Calculated properties

We ran PBE on rhombohedral Al2GaInO6 (R3) (-3.6% (0001) biaxial strain, out-of-plane dimension fixed) and found that its computed band gap is 3.60 eV.